Crystal; Space group; Method; Average volume per atom [A^3/atom]
intermetallic TiTa8; I4/mmm, tetragonal; PET-OMat-S (machine-learned potential); 18.1
intermetallic Ru3Co2Rh3; Pmm2, orthorhombic; DFT-PBEsol; 12.7